First-principles data

| Crystal | System | Method | Remark | Result |
|---|---|---|---|---|
| AlN(0001) with its top Al layer fully capped by NH₂ and NH₃ in a 3:1 ratio | Al atom (bonded to 2 C and Cl, and to N of the surface) of intact adsorbed AlMe2Cl, surface coverage 1.00 nm⁻² | HSE06 ΔSCF on r2SCAN+rVV10 geometries | its lab check passed, but had no case like this; the slab has an unscreened polarization field; the slab's own field lowers the top's lines by roughly 0.55 eV against the substrate's; its calibration, in a metal, may not carry over | Al 2p3/2 binding energy (referenced to the vacuum level of the adsorbate-free surface, calibrated to one measured line) 77.02 eV |
| a-SiO₂ with F coverage of 4.1 nm⁻² | Al atom (in C2H6Al; bonded to 2 C, and to O and F of the surface) of reacted AlMe3 (split into C2H6Al (on F and O) and CH3 (on Si)), surface coverage 0.69 nm⁻² | PBEsol ΔSCF on r2SCAN+rVV10 geometries | its lab check passed, but had no case like this; one small patch, and a learned potential made the glass; the surface is metastable, as it has a lower form; its calibration, in a metal, may not carry over; other products may be lower | Al 2p3/2 binding energy (referenced to the vacuum level of the adsorbate-free surface, calibrated to one measured line) 79.74 eV |
| clean α-Al₂O₃(0001) slab | surface Al atom (bonded to 3 O, and to F of the adsorbate; 0.6 Å above the adsorbate-free surface's top heavy atom) beside intact adsorbed WF6, surface coverage 0.73 nm⁻² | PBEsol ΔSCF on r2SCAN+rVV10 geometries | its lab check passed, but had no case like this; partly dissociated, with a bond stretched by over 18%; its calibration, in a metal, may not carry over; at best metastable, as a reacted form is lower; a bond of the surface opens | Al 2p3/2 binding energy (referenced to the vacuum level of the adsorbate-free surface, calibrated to one measured line) 79.28 eV |
| Si₀.₅Ge₀.₅(100)-p(2×2) (clean, asymmetric-dimer model) | Al atom (in C4H10Al; bonded to 2 C, and to Ge of the surface) of reacted AlEt3 (split into C4H10Al (on Ge) and C2H5 (on Si)), surface coverage 0.82 nm⁻² | PBEsol ΔSCF on r2SCAN+rVV10 geometries | its lab check passed, but had no case like this; one random arrangement of the alloy; its calibration, in a metal, may not carry over; other products may be lower | Al 2p3/2 binding energy (referenced to the vacuum level of the adsorbate-free surface, calibrated to one measured line) 77.88 eV |
| bare RuAl(110) | Al atom (bonded to 3 C, and to 2 Ru and Al of the surface) of intact adsorbed AlMe3, coverage 1.00 per nm² | r2SCAN ΔSCF on r2SCAN+rVV10 geometries | its lab check passed, but had no case like this; its calibration, in a metal, may not carry over | Al 2p3/2 binding energy (referenced to the Fermi level, calibrated to one measured line) 72.75 eV |
| unpassivated silicon (100) in the p(2×2) tilted-dimer structure | Al atom (in CH3AlCl; bonded to C and Cl, and to 2 Si of the surface) of reacted AlMe2Cl (split into CH3AlCl (on Si) and CH3 (on Si)), surface coverage 0.85 nm⁻² | PBEsol ΔSCF on r2SCAN+rVV10 geometries | its lab check passed, but had no case like this; its calibration, in a metal, may not carry over; other products may be lower | Al 2p3/2 binding energy (referenced to the vacuum level of the adsorbate-free surface, calibrated to one measured line) 77.80 eV |
| bare NiAl(110) | surface Al atom (bonded to 6 Ni and 2 Al, and to N of the adsorbate; 0.2 Å above the adsorbate-free surface's top heavy atom) beside intact adsorbed tBuNH2, coverage 1.08 per nm² | RPBE ΔSCF on r2SCAN+rVV10 geometries | its lab check passed, but had no case like this; its calibration, in a metal, may not carry over | Al 2p3/2 binding energy (referenced to the Fermi level, calibrated to one measured line) 72.84 eV |
| clean C54 TiSi₂(001) surface | Al atom (bonded to 3 C, and to Si and 2 Ti of the surface) of intact adsorbed AlMe3, surface coverage 0.64 nm⁻² | PBEsol ΔSCF on r2SCAN+rVV10 geometries | its lab check passed, but had no case like this; the thin slab distorts; the surface is metastable, as it has a lower form; its calibration, in a metal, may not carry over; a bond of the surface opens | Al 2p3/2 binding energy (referenced to the Fermi level, calibrated to one measured line) 73.43 eV |
| bare Pnma-NiSi(010) (shortest cell edge along b) | Al atom (bonded to 3 C, and to 2 Ni of the surface) of intact adsorbed AlEt3, surface coverage 0.89 nm⁻² | PBEsol ΔSCF on r2SCAN+rVV10 geometries | its lab check passed, but had no case like this; the thin slab distorts; the surface is metastable, as it has a lower form; its calibration, in a metal, may not carry over; at best metastable, as a reacted form is lower | Al 2p3/2 binding energy (referenced to the Fermi level, calibrated to one measured line) 72.27 eV |
| amorphous InGaZnO4 with 6.9 OH per nm² | Al atom (bonded to 3 Cl, and to O of the surface) of intact adsorbed AlCl3, coverage 0.86 per nm² | PBEsol ΔSCF on r2SCAN+rVV10 geometries | its lab check passed, but had no case like this; one small patch, and a learned potential made the glass; the surface is metastable, as it has a lower form; its calibration, in a metal, may not carry over; a bond of the surface opens | Al 2p3/2 binding energy (referenced to the vacuum level of the adsorbate-free surface, calibrated to one measured line) 79.23 eV |
| bare Al(111) surface | surface Al atom (bonded to 6 Al, and to N of the adsorbate; 0.3 Å above the adsorbate-free surface's top heavy atom) beside intact adsorbed NH3, surface coverage 0.91 nm⁻² | RPBE ΔSCF on r2SCAN+rVV10 geometries | its lab check passed, but had no case like this | Al 2p3/2 binding energy (referenced to the Fermi level, calibrated to one measured line) 73.11 eV; Al 2p3/2 binding energy shift relative to the substrate peak 0.47 eV |
| β-Si₃N₄(0001) (6.0 NH₂/nm², 6.0 NH/nm²) | Al atom (in AlCl2H5HfN3; bonded to 2 N and 2 Cl) of the adsorbed product of the step Hf-N-H* + AlCl3 → Hf-N-AlCl2* + HCl (earlier: HfCl4 binds at N-H and loses Cl as HCl, then NH3 replaces the grafted group's Cl with NH2, releasing HCl (three times)), surface coverage 0.67 nm⁻² | r2SCAN ΔSCF on r2SCAN+rVV10 geometries | its lab check passed, but had no case like this; its calibration, in a metal, may not carry over; the product may have lower forms | Al 2p3/2 binding energy (referenced to the vacuum level of the adsorbate-free surface, calibrated to one measured line) 77.47 eV |